First-principles data

When Ta₄AsP₃ (C2, #5) is calculated with GGA-PBEsol, the mean distance from P to its 6 nearest neighbours is 2.532 Å and the mean distance from As to its 6 nearest neighbours is 2.561 Å. When Ta₂AsP (Pc, #7) is calculated with GGA-PBEsol, the mean distance from P to its 6 nearest neighbours is 2.553 Å and the mean distance from As to its 6 nearest neighbours is 2.570 Å.